Simulation summary

Crystal  Space group  Method  Hole eff. mass (directional harmonic avg.) [m0]
o-silicon diphosphide  #62  LDA  0.678